ScTiAl6 in P4/mmm, neutral Al-on-Sc antisite, 32-atom cell
functional: HSE12s
density of states within about 0.4 eV of the Fermi level: 0.352 states/eV per atom

rhombohedral Sr<sub>3</sub>SbO<sub>6</sub> in R-3, Ta on the Sr site (Ta<sub>Sr</sub>) (site 1 of 2), 1 out of 12
functional: AM05
density of states within about 0.4 eV of the Fermi level: 0.450 states/eV per atom

cubic Ag<sub>4</sub>SnBi in F-43m, Sb on the Bi site (Sb<sub>Bi</sub>), 1 out of 4
functional: HLE17
density of states within about 0.4 eV of the Fermi level: 0.351 states/eV per atom

tetragonal LaIr<sub>2</sub>Ga<sub>2</sub> in I4/mmm, neutral Ga monovacancy (V<sub>Ga</sub>), 25 atoms/cell
functional: HSE12s
density of states within about 0.4 eV of the Fermi level: 0.421 states/eV per atom

tetragonal Mn<sub>2</sub>Au<sub>3</sub>Al in P4mm, neutral Au monovacancy (V<sub>Au</sub>) (next to 5 Au and 5 Mn), 24 atoms/cell
functional: DFT (LDA)
density of states within about 0.4 eV of the Fermi level: 0.659 states/eV per atom
spin polarisation near the Fermi level: -47.54 %
net spin moment of the cell: 32 μB
largest spin moment on one atom: 3.832 μB

rhombohedral Ca<sub>4</sub>Zn<sub>2</sub>Al in R-3m, Ge on the Al site (Ge<sub>Al</sub>), 1 out of 4
functional: BLYP
density of states within about 0.4 eV of the Fermi level: 0.695 states/eV per atom

Na2PdNiO4 in P2/m
functional: AM05
density of states within about 0.4 eV of the Fermi level: 0.376 states/eV per atom
spin polarisation near the Fermi level: 18.63 %
largest spin moment on one atom: 1.411 μB

Ta<sub>4</sub>WSe<sub>10</sub>, Bi on the Ta site (Bi<sub>Ta</sub>) (site 4 of 4) in a sheet, 1 out of 8
functional: DFT (r2SCAN)
density of states within about 0.4 eV of the Fermi level: 0.398 states/eV per atom